Computed values

| Compound | Method | Remark | Volumetric mass density [g/cm^3] | Elastic modulus [GPa] | CN_avg | Average nearest-neighbor bond length [Å] | Formation energy relative to the pure elements [eV atom⁻¹] |
|---|---|---|---|---|---|---|---|
| glassy Se-Ga-Ge (25 at.% Ga and 10 at.% Ge, balance Se) | r2SCAN+rVV10 | a learned potential made the glass | 4.586 | 27.3 | 2.94 | 2.413 | -0.417 |